Relaxed structures from a DFT study of Si3H8 adsorbed on Si-terminated Mo3Si(110) precovered with 14.8 F per nm²

They can include metastable forms and reference structures, such as a clean host or a free molecule. Learned potentials proposed many of the starting structures, and made any amorphous part.

A slab (F20H8Mo48Si27), relaxed in rev-vdW-DF2 with the first 32 atoms held:
103
Lattice="11.9807 0 0 -3.9936 11.2955 0 0 0 27.5" pbc="T T F"
Si 5.99 0 6
Si 9.984 1.412 6
Si 1.997 2.824 6
Si 5.99 4.236 6
Si -1.997 5.648 6
Si 1.997 7.06 6
Si 5.99 8.472 6
Si -1.997 9.884 6
Mo 0.499 0.706 6.865
Mo 3.494 0.706 6.865
Mo -0.499 3.53 6.865
Mo 8.486 3.53 6.865
Mo 4.493 6.354 6.865
Mo 7.488 6.354 6.865
Mo 0.499 9.178 6.865
Mo 3.494 9.178 6.865
Mo 7.987 0.706 7.729
Mo 5.99 2.118 7.729
Mo 3.994 3.53 7.729
Mo 1.997 4.942 7.729
Mo 0 6.354 7.729
Mo -1.997 7.766 7.729
Mo 7.987 9.178 7.729
Mo 5.99 10.589 7.729
Mo 1.498 2.118 8.594
Mo 10.483 2.118 8.594
Mo 6.489 4.942 8.594
Mo 9.485 4.942 8.594
Mo 2.496 7.766 8.594
Mo 5.491 7.766 8.594
Mo -1.498 10.589 8.594
Mo 1.498 10.589 8.594
Si 11.958 0.009 9.409
Si 4.007 1.424 9.421
Si 7.974 2.812 9.421
Si 0.022 4.228 9.41
Si 4.005 5.626 9.431
Si 3.983 9.905 9.431
Si 7.984 7.051 9.45
Si 0.003 8.479 9.45
Mo -1.468 6.407 10.28
Mo -2.527 9.124 10.276
Mo 9.436 0.658 10.372
Mo 6.521 0.753 10.399
Mo 5.459 3.482 10.4
Mo 2.546 3.579 10.371
Mo 1.456 6.291 10.394
Mo 6.53 9.24 10.393
Mo 3.993 7.765 11.026
Mo 2.004 0.678 11.068
Mo 9.976 3.559 11.071
Mo 5.993 6.437 11.127
Mo 1.996 9.095 11.124
Mo 0.002 2.121 11.178
Mo 7.958 4.954 11.174
Mo 0.028 10.576 11.17
Mo 4.288 2.009 11.969
Mo 7.69 2.225 11.969
Mo 0.304 4.832 11.962
Mo 3.607 5.007 11.988
Mo 8.575 7.734 12.034
Mo -0.587 7.797 12.035
Mo 4.384 10.524 11.989
Mo 7.68 10.702 11.958
Si 9.935 5.64 12.83
Si -1.952 9.892 12.818
Si 10.537 1.644 13.22
Si 1.426 2.598 13.234
Si 2.148 7.7 13.293
Si 5.857 7.821 13.3
Si 6.762 4.589 13.369
Si 1.219 10.932 13.366
F 8.904 1.128 13.545
F 3.065 3.095 13.547
F 5.113 4.532 13.703
F 2.675 6.127 13.681
F 5.333 9.397 13.675
F 2.866 10.991 13.705
F 11.079 0.16 13.928
F 4.942 1.24 13.916
F 7.024 2.981 13.913
F 0.896 4.087 13.941
F 0.606 7.456 13.934
F 7.4 8.05 13.945
F 9.918 5.293 14.411
F -1.942 10.266 14.396
F 1.343 1.677 14.54
F 10.617 2.567 14.524
F 5.178 7.106 14.559
F 2.817 8.423 14.553
F 7.243 5.332 14.695
F 0.736 10.179 14.689
H -1.733 7.777 15.6
H 7.422 9.784 16.1
H -1.019 11.204 16.895
H 0.241 7.784 17.008
Si -1.235 8.016 16.988
H 11.508 0.656 17.175
Si 7.87 10.508 17.328
Si -1.807 10.19 17.659
H -1.888 7.019 17.889
H 7.111 9.949 18.486
H -1.495 10.364 19.112

A slab (F20H8Mo48Si27), relaxed in rev-vdW-DF2 with the first 32 atoms held:
103
Lattice="11.9807 0 0 -3.9936 11.2955 0 0 0 27.5" pbc="T T F"
Si 5.99 0 6
Si 9.984 1.412 6
Si 1.997 2.824 6
Si 5.99 4.236 6
Si -1.997 5.648 6
Si 1.997 7.06 6
Si 5.99 8.472 6
Si -1.997 9.884 6
Mo 0.499 0.706 6.865
Mo 3.494 0.706 6.865
Mo -0.499 3.53 6.865
Mo 8.486 3.53 6.865
Mo 4.493 6.354 6.865
Mo 7.488 6.354 6.865
Mo 0.499 9.178 6.865
Mo 3.494 9.178 6.865
Mo 7.987 0.706 7.729
Mo 5.99 2.118 7.729
Mo 3.994 3.53 7.729
Mo 1.997 4.942 7.729
Mo 0 6.354 7.729
Mo -1.997 7.766 7.729
Mo 7.987 9.178 7.729
Mo 5.99 10.589 7.729
Mo 1.498 2.118 8.594
Mo 10.483 2.118 8.594
Mo 6.489 4.942 8.594
Mo 9.485 4.942 8.594
Mo 2.496 7.766 8.594
Mo 5.491 7.766 8.594
Mo -1.498 10.589 8.594
Mo 1.498 10.589 8.594
Si 11.958 0.009 9.409
Si 4.007 1.424 9.421
Si 7.974 2.812 9.421
Si 0.022 4.228 9.41
Si 4.005 5.626 9.431
Si 3.984 9.905 9.431
Si 7.984 7.051 9.45
Si 0.003 8.479 9.45
Mo -1.468 6.407 10.28
Mo -2.527 9.124 10.276
Mo 9.436 0.658 10.372
Mo 6.521 0.753 10.399
Mo 5.459 3.482 10.4
Mo 2.546 3.579 10.371
Mo 1.457 6.291 10.394
Mo 6.53 9.24 10.393
Mo 3.994 7.765 11.025
Mo 2.004 0.678 11.068
Mo 9.976 3.559 11.071
Mo 5.993 6.437 11.126
Mo 1.996 9.095 11.124
Mo 0.002 2.121 11.178
Mo 7.958 4.954 11.174
Mo 0.028 10.577 11.17
Mo 4.287 2.009 11.969
Mo 7.691 2.225 11.969
Mo 0.304 4.832 11.962
Mo 3.606 5.007 11.988
Mo 8.575 7.734 12.033
Mo -0.586 7.797 12.034
Mo 4.384 10.524 11.989
Mo 7.68 10.702 11.959
Si 9.936 5.641 12.83
Si -1.952 9.891 12.817
Si 10.537 1.642 13.22
Si 1.427 2.597 13.234
Si 2.148 7.701 13.292
Si 5.856 7.82 13.299
Si 6.762 4.589 13.368
Si 1.22 10.932 13.366
F 8.903 1.128 13.545
F 3.065 3.095 13.548
F 5.113 4.532 13.703
F 2.674 6.127 13.68
F 5.333 9.397 13.675
F 2.867 10.991 13.705
F 11.079 0.159 13.928
F 4.943 1.241 13.916
F 7.024 2.98 13.912
F 0.896 4.085 13.941
F 0.606 7.456 13.934
F 7.399 8.049 13.945
F 9.919 5.298 14.412
F -1.941 10.261 14.397
F 1.344 1.675 14.539
F 10.618 2.566 14.524
F 5.177 7.105 14.558
F 2.816 8.423 14.553
F 7.244 5.331 14.695
F 0.736 10.179 14.688
H -1.699 7.774 15.644
H 7.456 9.767 16.098
H -1.014 11.249 16.872
H 0.306 7.858 17.007
Si -1.176 8.058 17.015
H 11.5 0.646 17.163
Si 7.889 10.506 17.323
Si -1.782 10.233 17.653
H -1.786 7.067 17.953
H 7.142 9.937 18.485
H -1.468 10.434 19.102

A slab (F20H8Mo48Si27), relaxed in rev-vdW-DF2 with the first 32 atoms held:
103
Lattice="11.9807 0 0 -3.9936 11.2955 0 0 0 27.5" pbc="T T F"
Si 5.99 0 6
Si 9.984 1.412 6
Si 1.997 2.824 6
Si 5.99 4.236 6
Si -1.997 5.648 6
Si 1.997 7.06 6
Si 5.99 8.472 6
Si -1.997 9.884 6
Mo 0.499 0.706 6.865
Mo 3.494 0.706 6.865
Mo -0.499 3.53 6.865
Mo 8.486 3.53 6.865
Mo 4.493 6.354 6.865
Mo 7.488 6.354 6.865
Mo 0.499 9.178 6.865
Mo 3.494 9.178 6.865
Mo 7.987 0.706 7.729
Mo 5.99 2.118 7.729
Mo 3.994 3.53 7.729
Mo 1.997 4.942 7.729
Mo 0 6.354 7.729
Mo -1.997 7.766 7.729
Mo 7.987 9.178 7.729
Mo 5.99 10.589 7.729
Mo 1.498 2.118 8.594
Mo 10.483 2.118 8.594
Mo 6.489 4.942 8.594
Mo 9.485 4.942 8.594
Mo 2.496 7.766 8.594
Mo 5.491 7.766 8.594
Mo -1.498 10.589 8.594
Mo 1.498 10.589 8.594
Si 4.001 1.428 9.42
Si 7.964 2.827 9.431
Si 0.023 4.233 9.431
Si 3.986 5.631 9.42
Si 0.016 8.453 9.41
Si 3.978 9.902 9.409
Si 0.007 0.005 9.452
Si 7.98 7.055 9.451
Mo -2.536 9.132 10.279
Mo 6.531 9.225 10.278
Mo 9.441 0.646 10.394
Mo 6.52 0.769 10.371
Mo 5.457 3.484 10.399
Mo 2.53 3.576 10.4
Mo 1.467 6.291 10.371
Mo -1.454 6.413 10.394
Mo 9.984 3.53 11.025
Mo -0.078 2.088 11.126
Mo 8.065 4.972 11.125
Mo 4.021 7.767 11.065
Mo -0.028 10.588 11.067
Mo 1.975 0.729 11.171
Mo 6.011 6.329 11.17
Mo 1.997 9.178 11.185
Mo 4.461 1.889 11.968
Mo 7.51 2.245 11.988
Mo 0.475 4.816 11.988
Mo 3.526 5.172 11.968
Mo 8.427 7.843 12.037
Mo -0.463 7.986 11.96
Mo 4.457 10.368 11.96
Mo 7.546 10.51 12.043
Si 5.989 8.415 12.818
Si -1.996 9.937 12.825
Si 2.01 7.671 13.236
Si 1.986 10.687 13.235
Si 10.539 1.768 13.296
Si 9.422 5.3 13.294
Si 1.918 1.974 13.367
Si 6.068 5.089 13.368
F 5.903 1.103 13.544
F 2.085 5.958 13.544
F 8.88 1.747 13.681
F 1.426 3.548 13.703
F 6.558 3.514 13.702
F -0.9 5.33 13.678
F 10.819 0.236 13.944
F 3.522 2.257 13.913
F 4.463 4.809 13.915
F 9.129 6.832 13.945
F 0.431 7.677 13.942
F 3.566 10.681 13.941
F 5.613 8.243 14.386
F -1.616 10.086 14.393
F 2.851 8.05 14.541
F 1.147 10.307 14.542
F 10.999 2.641 14.556
F 8.967 4.422 14.551
F 1.372 1.271 14.691
F 6.615 5.787 14.695
H 7.912 9.321 15.118
H -1.326 7.607 16.575
Si 7.984 9.358 16.615
H 4.921 10.229 16.754
H 8.671 6.275 16.999
H -3.367 10.661 16.996
Si -2.635 7.574 17.297
H 5.231 7.872 17.269
Si 5.797 9.24 17.455
H -2.373 7.649 18.766
H 5.8 9.561 18.914

A slab (F20H8Mo48Si27), relaxed in rev-vdW-DF2 with the first 32 atoms held:
103
Lattice="11.9807 0 0 -3.9936 11.2955 0 0 0 27.5" pbc="T T F"
Si 5.99 0 6
Si 9.984 1.412 6
Si 1.997 2.824 6
Si 5.99 4.236 6
Si -1.997 5.648 6
Si 1.997 7.06 6
Si 5.99 8.472 6
Si -1.997 9.884 6
Mo 0.499 0.706 6.865
Mo 3.494 0.706 6.865
Mo -0.499 3.53 6.865
Mo 8.486 3.53 6.865
Mo 4.493 6.354 6.865
Mo 7.488 6.354 6.865
Mo 0.499 9.178 6.865
Mo 3.494 9.178 6.865
Mo 7.987 0.706 7.729
Mo 5.99 2.118 7.729
Mo 3.994 3.53 7.729
Mo 1.997 4.942 7.729
Mo 0 6.354 7.729
Mo -1.997 7.766 7.729
Mo 7.987 9.178 7.729
Mo 5.99 10.589 7.729
Mo 1.498 2.118 8.594
Mo 10.483 2.118 8.594
Mo 6.489 4.942 8.594
Mo 9.485 4.942 8.594
Mo 2.496 7.766 8.594
Mo 5.491 7.766 8.594
Mo -1.498 10.589 8.594
Mo 1.498 10.589 8.594
Si 4.001 1.429 9.42
Si 7.964 2.827 9.431
Si 0.024 4.233 9.431
Si 3.986 5.631 9.42
Si 0.016 8.453 9.409
Si 3.977 9.902 9.41
Si 0.007 0.005 9.451
Si 7.98 7.054 9.452
Mo -2.537 9.131 10.278
Mo 6.53 9.224 10.279
Mo 9.441 0.646 10.394
Mo 6.52 0.769 10.371
Mo 5.457 3.484 10.4
Mo 2.53 3.576 10.399
Mo 1.467 6.291 10.371
Mo -1.454 6.414 10.394
Mo 9.984 3.53 11.025
Mo -0.078 2.088 11.125
Mo 8.065 4.972 11.126
Mo 4.021 7.767 11.067
Mo -0.027 10.588 11.065
Mo 1.976 0.731 11.17
Mo 6.011 6.33 11.171
Mo 1.997 9.177 11.185
Mo 4.461 1.888 11.968
Mo 7.512 2.244 11.988
Mo 0.477 4.815 11.988
Mo 3.526 5.171 11.968
Mo 8.428 7.845 12.043
Mo -0.463 7.987 11.96
Mo 4.456 10.37 11.96
Mo 7.548 10.512 12.038
Si 5.989 8.418 12.825
Si -1.995 9.941 12.818
Si 2.008 7.669 13.235
Si 1.984 10.685 13.236
Si 10.545 1.761 13.293
Si 9.426 5.293 13.297
Si 1.919 1.97 13.369
Si 6.068 5.086 13.367
F 5.902 1.102 13.544
F 2.083 5.956 13.544
F 8.886 1.731 13.679
F 1.429 3.546 13.703
F 6.561 3.512 13.703
F -0.895 5.315 13.68
F 10.838 0.229 13.944
F 3.523 2.25 13.915
F 4.464 4.802 13.913
F 9.146 6.826 13.945
F 0.427 7.675 13.942
F 3.563 10.678 13.942
F 5.609 8.268 14.393
F -1.618 10.112 14.386
F 2.847 8.048 14.542
F 1.143 10.306 14.542
F 11 2.639 14.551
F 8.968 4.42 14.556
F 1.371 1.272 14.695
F 6.614 5.788 14.691
H 8.055 9.06 15.122
H 5.269 10.738 16.54
Si 7.971 9.033 16.618
H -0.933 8.217 16.801
H 11.218 0.808 16.99
H 7.365 7.72 17.003
H -1.29 10.578 17.267
Si 6.569 10.794 17.28
Si -1.832 9.204 17.475
H 6.289 10.714 18.745
H -1.844 8.912 18.94

A slab (F20H8Mo48Si27), relaxed in rev-vdW-DF2 with the first 32 atoms held:
103
Lattice="11.9807 0 0 -3.9936 11.2955 0 0 0 27.5" pbc="T T F"
Si 5.99 0 6
Si 9.984 1.412 6
Si 1.997 2.824 6
Si 5.99 4.236 6
Si -1.997 5.648 6
Si 1.997 7.06 6
Si 5.99 8.472 6
Si -1.997 9.884 6
Mo 0.499 0.706 6.865
Mo 3.494 0.706 6.865
Mo -0.499 3.53 6.865
Mo 8.486 3.53 6.865
Mo 4.493 6.354 6.865
Mo 7.488 6.354 6.865
Mo 0.499 9.178 6.865
Mo 3.494 9.178 6.865
Mo 7.987 0.706 7.729
Mo 5.99 2.118 7.729
Mo 3.994 3.53 7.729
Mo 1.997 4.942 7.729
Mo 0 6.354 7.729
Mo -1.997 7.766 7.729
Mo 7.987 9.178 7.729
Mo 5.99 10.589 7.729
Mo 1.498 2.118 8.594
Mo 10.483 2.118 8.594
Mo 6.489 4.942 8.594
Mo 9.485 4.942 8.594
Mo 2.496 7.766 8.594
Mo 5.491 7.766 8.594
Mo -1.498 10.589 8.594
Mo 1.498 10.589 8.594
Si 0.003 0.001 9.445
Si 3.997 1.427 9.418
Si 8.012 2.827 9.445
Si 0.02 4.241 9.427
Si 3.98 5.628 9.42
Si 7.972 7.05 9.437
Si 0.015 8.461 9.442
Si 3.986 9.91 9.41
Mo -2.548 9.132 10.264
Mo 6.515 9.23 10.28
Mo 9.45 0.684 10.397
Mo 6.525 0.778 10.376
Mo 5.465 3.476 10.392
Mo 2.529 3.572 10.394
Mo 1.464 6.284 10.402
Mo -1.436 6.434 10.388
Mo 8 4.953 11.036
Mo -0.065 2.088 11.121
Mo 3.998 7.761 11.075
Mo -0.011 10.576 11.094
Mo 1.97 0.735 11.154
Mo 10.033 3.659 11.162
Mo 5.958 6.315 11.175
Mo 1.989 9.19 11.151
Mo 4.438 10.388 11.946
Mo 4.484 1.864 11.961
Mo 7.547 2.273 12
Mo 0.518 4.706 12.014
Mo 3.531 5.122 11.983
Mo 8.363 7.861 12.023
Mo 7.527 10.524 12.041
Mo -0.548 7.915 12.082
Si -2.022 9.932 12.692
Si 5.941 8.438 12.802
F 8.451 5.843 13.136
Si 1.986 10.811 13.145
Si 10.552 1.796 13.294
Si 2.306 7.721 13.276
Si 1.999 1.881 13.361
Si 6.046 5.128 13.44
F 6.02 1.251 13.53
Si 10.139 5.19 13.497
F 8.905 1.804 13.727
F 1.702 3.491 13.693
F 6.878 3.69 13.711
F 2.484 6.063 13.695
F -1.576 6.867 13.814
F 10.792 0.223 13.911
F 4.528 4.509 13.886
F 0.734 7.722 13.903
F 3.562 10.758 13.906
F 3.604 2.008 13.962
F -0.157 5.052 13.993
F 5.656 8.331 14.398
F 1.136 10.471 14.473
F -0.892 2.55 14.604
F 3.031 8.264 14.596
H -1.486 10.086 14.561
F 1.393 1.186 14.678
H 8.223 7.986 14.73
F 6.391 5.826 14.836
F 9.569 4.682 14.906
Si -1.577 9.629 16.047
Si 8.309 8.599 16.106
H -0.434 8.691 16.226
H 7.268 9.663 16.206
H -1.397 10.866 16.856
H 9.159 5.894 17.5
H 6.76 6.331 17.724
Si 8.121 6.934 17.747
H 8.364 7.566 19.078

A slab (F20Mo48Si24), relaxed in rev-vdW-DF2 with the first 32 atoms held:
92
Lattice="11.9807 0 0 -3.9936 11.2955 0 0 0 27.5" pbc="T T F"
Si 5.99 0 6
Si 9.984 1.412 6
Si 1.997 2.824 6
Si 5.99 4.236 6
Si -1.997 5.648 6
Si 1.997 7.06 6
Si 5.99 8.472 6
Si -1.997 9.884 6
Mo 0.499 0.706 6.865
Mo 3.494 0.706 6.865
Mo -0.499 3.53 6.865
Mo 8.486 3.53 6.865
Mo 4.493 6.354 6.865
Mo 7.488 6.354 6.865
Mo 0.499 9.178 6.865
Mo 3.494 9.178 6.865
Mo 7.987 0.706 7.729
Mo 5.99 2.118 7.729
Mo 3.994 3.53 7.729
Mo 1.997 4.942 7.729
Mo 0 6.354 7.729
Mo -1.997 7.766 7.729
Mo 7.987 9.178 7.729
Mo 5.99 10.589 7.729
Mo 1.498 2.118 8.594
Mo 10.483 2.118 8.594
Mo 6.489 4.942 8.594
Mo 9.485 4.942 8.594
Mo 2.496 7.766 8.594
Mo 5.491 7.766 8.594
Mo -1.498 10.589 8.594
Mo 1.498 10.589 8.594
Si 0.007 0.006 9.449
Si 4 1.427 9.422
Si 7.963 2.827 9.431
Si 0.024 4.233 9.431
Si 3.987 5.632 9.422
Si 7.98 7.054 9.449
Si 0.015 8.453 9.41
Si 3.979 9.902 9.41
Mo -2.536 9.131 10.278
Mo 6.53 9.224 10.278
Mo 9.439 0.647 10.394
Mo 6.518 0.768 10.371
Mo 5.457 3.485 10.399
Mo 2.53 3.575 10.399
Mo 1.469 6.292 10.371
Mo -1.452 6.413 10.394
Mo 9.984 3.53 11.025
Mo -0.079 2.088 11.125
Mo 8.065 4.972 11.125
Mo 4.024 7.77 11.072
Mo -0.031 10.585 11.072
Mo 1.975 0.728 11.174
Mo 6.012 6.332 11.174
Mo 1.997 9.178 11.177
Mo 4.459 1.891 11.968
Mo 7.513 2.243 11.988
Mo 0.474 4.816 11.987
Mo 3.528 5.168 11.968
Mo 8.428 7.834 12.029
Mo -0.458 7.986 11.963
Mo 4.452 10.37 11.962
Mo 7.546 10.521 12.03
Si 6.003 8.429 12.829
Si -2.009 9.926 12.829
Si 2.026 7.664 13.223
Si 1.968 10.691 13.224
Si 10.55 1.754 13.295
Si 9.419 5.305 13.295
Si 1.917 1.974 13.369
Si 6.071 5.087 13.369
F 5.895 1.107 13.544
F 2.092 5.952 13.544
F 8.889 1.726 13.675
F 1.421 3.547 13.702
F 6.567 3.512 13.701
F -0.901 5.332 13.676
F 10.838 0.223 13.947
F 3.521 2.261 13.912
F 4.467 4.799 13.913
F 9.131 6.835 13.947
F 0.449 7.678 13.939
F 3.543 10.677 13.94
F 5.723 8.315 14.421
F -1.73 10.039 14.421
F 2.877 8.047 14.523
F 1.115 10.309 14.522
F 11 2.635 14.552
F 8.969 4.423 14.552
F 1.379 1.272 14.695
F 6.61 5.788 14.694
